Computed values

Formula & Space group & Case & Functional & Remark & Result \\
\hline
amorphous InGaZnO$_{4}$ (a-InGaZnO$_{4}$) & - & O atom (bonded to 2 In, 1 Ga and 1 Zn; 3.54 Å from the defect) at interstitial H (charge -1; as H on metal; nearest metals Ga at 1.7 Å, Zn at 1.7 Å, Zn at 2.8 Å, Ga at 3.1 Å and Zn at 3.2 Å) & DFT-r2SCAN & not checked against measurements; a learned potential made the glass; usually not the lowest form at this charge; without the cell's charged background, about 0.2 eV higher per unit of positive charge; with the core hole its sign may differ & initial-state O 1s binding-energy shift (relative to its element's mean in the defect-free film) -0.42 eV; initial-state O 1s binding-energy shift (relative to the same atom without the defect) 0.01 eV \\
atomic Cl adsorbed on α-quartz SiO2(0001) with 9.7 geminal silanols per nm² & - & coverage 0.70 per nm² & r2SCAN+rVV10 & - & net Bader charge on the adsorbate -0.16 e; vacuum level shift on adsorption 0.13 eV; magnitude of the adsorbate's Hirshfeld spin moment 0.75 μB \\
hafnium(IV) oxide & No. 137 & point defect $\mathrm{Nb_{Hf}}$, with the pure elements as reservoirs & DFT-HSE06 & a hybrid suits this metal reservoir poorly; not checked against measurements & formation energy with Fermi level in mid gap 2.39 eV; most stable charge with Fermi level in mid gap 1 e; formation energy with Fermi level at valence band top (charge +1) -0.77 eV; formation energy with Fermi level at valence band top (charge 0) 3.29 eV; formation energy with Fermi level at valence band top (charge -1) 7.82 eV \\
elemental ruthenium & No. 194 & migration of a substitutional Mg impurity atom into a neighboring V_Ru, 2.7 Å jump with fractional vector 1, 1, 0 & RPBE + a wind-force scattering model & the same calculation in r2SCAN missed its lab check; its sign is often wrong in transition metals & electron-wind coefficient K, the wind's effective charge times the resistivity (negative if pushed along the electron flow) (current along the jump) 36 μΩ cm \\